- tetragonal Cd2SnSiAs4 (space group I-4, no. 82), indium substitutional on tin: the study of a defect (r2SCAN+rVV10, against HSE06's band edges) energy of formation of the defect with the Fermi energy at the gap centre, in the growth limit that favours it 0.28 eV, defect formation energy E_f (most stable site, EF at mid-gap, growth conditions favoring the defect) 0.28 eV
- cubic WAl6Ge (space group Pm-3, no. 200), (100) facet: RPBE RPBE adsorption energy of N -0.84 eV
- tetragonal Mg7NiO8 (space group P4/mmm, no. 123): HSE06 net spin moment 0.0 μ_B/atom
- monoclinic AgBiO2 (space group P21/m, no. 11), (001) facet: r2SCAN+rVV10 EA (semi-local DFT) 3.66 eV, semilocal ionisation potential IP = E_vac − EV 5.10 eV